- Pd (Fm-3m): r²SCAN N(EF) 2.349 states/eV per atom, mean Fermi speed 2.665 10⁵ m/s, G_VRH 42.70 GPa, modulus of elasticity (Hill average) 118.9 GPa, elastic stiffness c11 214.9 GPa, elastic stiffness c12 169.2 GPa [measured: shear modulus = 43 GPa (polycrystal, 298 K, coarse-grained, ultrasonic), Young's modulus = 123 GPa (fcc), C11 = 227 GPa (cubic, single crystal, 298 K, adiabatic), C12 = 176 GPa (cubic, single crystal)]
- D022 Al3Ta (I4/mmm): GGA-PBE θD from the mean sound velocity 508.8 K
- K5CuSe3 (potassium copper selenide) (P-62m): revTPSS calculated minimum direct energy gap 0.851 eV
- WS2 (tungsten sulfide) (Pa-3): rev-vdW-DF2 density of states within about 0.4 eV of the Fermi energy 1.035 states/eV per atom, G_VRH 59.80 GPa, modulus of elasticity (Hill average) 158.8 GPa, relative energy vs. the R3m polymorph 654.1 meV/atom, polycrystalline Poisson's ratio ν (Hill average) 0.328, polycrystalline longitudinal sound velocity 5.396 km s⁻¹ [measured: WS2 (P63/mmc): Young's modulus = 302.4 GPa (monolayer)]
- NbP (niobium phosphide) (I4_1md): PET-MAD-S 1.6+D3(BJ) (machine-learned potential) average volume per atom 16 Å³ per atom
- TiSnF8 (titanium tin fluoride), 2D slab: HSEsol E_vac − E_CBM 6.4 eV
- ordered CdTe0.75Se0.25 (P-43m): mBJ calculated minimum direct energy gap 1.714 eV
- TiMo3N2 (titanium molybdenum nitride) (Imm2), +2% biaxial strain in the (001) plane: GGA-PBE longest Mo bond length in the first coordination shell 2.181 Å, relative change in the (001) interplanar spacing -1.487 %
- CuAsO (Pnma): r²SCAN (remark: doubtful) formation energy per atom -0.5 eV atom⁻¹
- intermetallic Nb6PtAu (Pm-3), -0.8% biaxial strain in the (001) plane: r²SCAN ρ 11.40 g/cm³, average distance from each atom to its closest neighbor 2.626 Å, d_min(Pt–first shell) 2.870 Å, longest Pt bond length in the first coordination shell 2.898 Å, relative change in the (001) interplanar spacing 0.466 %
- Al2PAs (P-4m2), -1.2% biaxial strain in the (001) plane: GGA-PBE lowest Γ-point phonon frequency excluding acoustic modes (imaginary reported as negative) 118.4 cm-1, one-third of the trace of the high-frequency dielectric tensor 8.800
- WMoSe4 (P-6m2), +4.5% biaxial strain in the (0001) plane: PBE+D3(BJ) (remark: without LO-TO splitting) maximum zone-center phonon frequency (no LO-TO splitting) 334 cm-1